First-principles data

Within HSE06 + one-dimensional multiphonon theory, an O interstitial in cassiterite (SnO2) (net magnetization 1 μB (q = +1), 0 μB (q = 0)) (remark: the carrier changes its orbital on the way; from an extrapolated curve; other routes probably dominate; such values missed their lab check badly, and real capture can be far faster) is found to have a σ_p (direct multiphonon, 300 K, q = 0) of 1.1e-19 cm², a σ_p (direct multiphonon, 150 K, q = 0) of 8.2e-20 cm², a σ_p (direct multiphonon, 450 K, q = 0) of 1.3e-19 cm², a hole capture coefficient C_p at room temperature by direct multiphonon capture, initial charge state 0 of 1.1e-12 cm³/s and an E_a of the hole-capture cross-section σ_p(T) around 300 K (initial charge state q = 0) of 0.01 eV. Within DFT-PBEsol, the band of the O-H stretch of weakly hydrogen-bonded OH bonded to Si (2 modes per cell) at the reacting site after the step O-H* + SiMe3(NMe2) → O-SiMe3* + HNMe2 on Si0.5Ge0.5(100) with each dimer bearing OH at its Si end and H at its Ge end, on alternating sides from dimer to dimer along the row (simulation cell of 1.2 nm²) (remark: one random arrangement of the alloy; the product may have lower forms) is found to have a mean bond length ⟨r⟩ of the stretching bonds of 0.977 Å. V_O containing one H in amorphous In_3Hf_1Zn_2O_x (H bound to a pair of In atoms at distances of 1.85 and 2.03 Å, q = -1, no O closer to H than the one at 2.85 Å) was studied in DFT-r2SCAN (remark: a learned potential made the glass; this method's wavenumbers just missed their lab check), where its highest H vibrational frequency in the harmonic approximation equals 1441 cm^-1 and its Bader charge of H equals -0.48 e. Within DFT-r2SCAN, a Zn atom (bonded to 5 O; to 4 O without the defect; 2.90 Å from the defect) at interstitial H (charge -1; as a hydroxyl; nearest metals In at 2.6 Å, Zn at 2.7 Å, In at 2.7 Å, Zn at 2.9 Å and Zn at 2.9 Å) in amorphous ternary oxide containing indium and zinc in a mole ratio of 1 to 3 (remark: not checked against measurements; a learned potential made the glass; it may ionize in a larger cell; metals trap two of the electrons, and in HSE06 such forms are almost never as stable as charge +1; includes a lasting rearrangement of the glass; without the cell's charged background, about 0.2 eV higher per unit of positive charge; with the core hole its sign may differ) is found to have an initial-state Zn 1s core-level binding energy shift relative to the Zn average in the defect-free film of -0.41 eV and an initial-state chemical shift of the Zn 1s XPS binding energy from the same atom's defect-free value of -0.28 eV. Within r²SCAN on HSE06 geometries, a Mo dopant on an Al site in wurtzite AlN (charge -1, spin 2, about C1 symmetry, nucleus: Mo with 4 N at 2.11 to 2.18 Å, part of the defect and with the most spin) (remark: not checked against measurements) is found to have an eQV_zz/h for ⁹⁵Mo of -11.3 MHz. Mo on In's site next to interstitial O in bixbyite In2O3 (Ia-3) (in its lowest form at each charge) was studied in DFT-HSE06 (remark: not checked against measurements), where its minimum dE_f/dε over defect orientations for biaxial tensile strain in the (001) plane, q = +3, E_F at the VBM equals -103 meV/%, its biaxial strain coefficient of the defect formation energy ((001) plane, tensile positive), highest value over all orientations, charge state +3, Fermi energy at the valence-band edge equals -40 meV/%, its dE_f/dε for uniaxial stress ∥ [110] (ε > 0 in tension, q = +3, E_F = E_VBM, min. over orientations) equals -63 meV/% and its max ∂E_form/∂ε for [110] uniaxial stress, tension positive, maximum taken over orientations, charge state q = +3, ε_F = VBM equals -1 meV/%. SiHCl3* dissociation to SiCl3* + H* on the Si-terminated (011) surface of MnP-type RhSi, axes ordered b < a < c, with a precoverage of 12.6 Si per nm² (A = 1.58 nm²) was studied in RPBE//rev-vdW-DF2 (remark: the search may have missed a lower arrangement of the layer; it binds differently on the clean surface), where its coverage-induced shift of the transition-state energy from its clean-surface value, both relative to the gas phase equals 0.37 eV. Within r²SCAN+rVV10, the band of the twist of SiH2 bonded to two Ge (one mode per cell) at the reacting site before the step SiH2* → Si* + H2(g) (bridging the two atoms of one dimer (Ge and Ge)) on otherwise H-covered Si(001) (2 × 1), top layer Ge (simulation cell of 2.4 nm²) is found to have a ν̃_harm of 574 cm^-1 and a ν̃_harm with H replaced by ²H of 410 cm^-1. Within rev-vdW-DF2, the reaction SiH3N(CH3)2* → SiH2N(CH3)2* + H* on Si-terminated CoSi2(111) precovered with 2.7 Me-amd per nm² (1.49 nm² cell, Me-amd: N,N'-dimethylacetamidinate) (remark: this method missed its lab check on clean surfaces' barriers; the layer has a lower arrangement that the search missed; the clean surface was searched harder than the layer; it binds differently on the clean surface; the clean surface's cell may differ in width; the clean surface's value is doubtful) is found to have a coverage-induced shift of the transition-state energy from its clean-surface value, both relative to the gas phase of 0.84 eV. Within rev-vdW-DF2, atomic I adsorbed on Ru(0001) precovered with 1.3 dmbd per nm² (1.59 nm² cell, dmbd: 2,3-dimethylbutadiene) (remark: this method missed its lab check on clean surfaces; the clean surface's cell may differ in width) is found to have a shift in adsorption energy vs. the clean surface (positive if weaker) of 0.11 eV. gaseous SiI(NMe2) (name: (dimethylamido)iodosilicon) was studied in binary-encounter-Bethe (BEB) theory on G0W0 levels//ωB97X-D3(BJ) (remark: not checked against measurements), where its total electron-impact ionization cross section at 10 eV equals 0.522 Å², its total electron-impact ionization cross section at 12 eV equals 2.09 Å², its total electron-impact ionization cross section at 15 eV equals 4.58 Å², its total electron-impact ionization cross section at 20 eV equals 8.64 Å², its total electron-impact ionization cross section at 30 eV equals 13.9 Å² and its total electron-impact ionization cross section at 50 eV equals 17.3 Å². a single Ta adatom at a B step (with a triangular microfacet) of Ir(111) was studied in DFT-PBEsol, where its adatom energy at the step bottom relative to the terrace equals -1.086 eV. Within r²SCAN on r²SCAN+rVV10 geometries, the reaction Si-H + H2 → Si-H + H2 of one molecule with one Si-H bond in Si-rich hydrogenated amorphous silicon nitride (a-SiN:H, 13 at.% H, Si52N56H16 supercell) (one site selected as typical, initial bond length 1.48 Å, attacked Si linked to 1 H and 3 N, leaving-group H to 1 Si) (remark: barely checked against measurements; the glass is a bond-switching model; other bonds change too; probably about 0.2 eV too low, to judge by coupled cluster on molecules) is found to have an E_TS (vs. free gas + empty glass) of 2.54 eV and a transition-state energy above the molecule's lowest state beside the bond of 2.52 eV. Within r²SCAN on HSE06 geometries, Ga on Al's site next to La on Al's site in alpha-Al2O3 (R-3c) (charge -1, spin 1/2, about C1 symmetry, nucleus: La with 10 O at 2.13 to 3.04 Å, part of the defect, 3.31 Å from the atom with the most spin) (remark: this charge is never the stable one; the isotropic part lacks core polarization) is found to have a ¹³⁹La Fermi contact hyperfine coupling of 14.6 MHz and a ¹³⁹La dipolar hyperfine term A_dip (A∥ = A_iso + 2A_dip) of 0.72 MHz. Within DFT-HSE06, the complex formed by a Mn dopant on a Ga site and Be at an interstitial site in wurtzite GaN (P63mc, No. 186) (charge +2, spin 2, about Cs symmetry, nucleus: Ga with 4 N at 1.92 to 1.95 Å, 3.24 Å from the atom with the most spin, mean of 2 alike) is found to have a net spin within the atom's Voronoi cell of 0.012 electrons, a net s-electron spin within the atom's projector augmented-wave sphere of 0.003 electrons, a p contribution to the site's PAW-sphere spin magnetisation of 0.006 electrons and a d contribution to the site's PAW-sphere spin magnetisation of 0.003 electrons. Within r²SCAN-D4/SMD//B3LYP-D4 with no outer waters, the formation of [Zr(C4H5NO4)(OH)2(H2O)2] from [Zr(OH)4(H2O)2] and C4H7NO4 in aqueous solution with release of 2 H2O (ligand, in any protonation state: L-aspartate) (remark: not checked against measurements, and ωB97M-V/SMD's mean absolute error on binding constants is 9.3 log units) is found to have a log K_eq at 25 °C of 6.8.